Simulation summary

| crystal | symmetry | case | method | result |
|---|---|---|---|---|
| wurtzite GaN | - | substitutional lithium impurity at the gallium site complexed with a substitutional tin impurity at the gallium site, spin-1/2 center with charge 0 and roughly C1 symmetry | r2SCAN on HSE06 geometries | net spin on all the Ga atoms -0.02 electrons; net spin on all the Li atoms 0.02 electrons; net spin on all the N atoms 1.00 electrons; net spin on all the Sn atoms 0.00 electrons |
| β-Ga2O3 | C2/m | Mo on Ga's site, charge 0, spin 3/2, on the Ga site with 6 O at a mean 2.00 Å, about Cs symmetry | PBEsol on HSE06 geometries | net spin on all the Ga atoms 0.12 electrons; net spin on all the Mo atoms 2.31 electrons; net spin on all the O atoms 0.58 electrons |